DFT results

A (001) film of TlCO2H (about 9 Å thick, with Se for the outermost O) was studied in HISS, where its ionization energy equals 6.47 eV.
Within WC, the (11-20) surface of Mg2Zn3S3Te2 (R3m) (4.1 Å film) is found to have an ionization energy of 5.93 eV.